Simulation summary

Crystal	Symmetry	Method	Result
Y2O2BrI	P4mm	r2SCAN+D3(BJ)	cell volume per atom 22.0 A^3/atom
ThCs₂H₂S₄	#2	HSE06	computed band gap 3.62 eV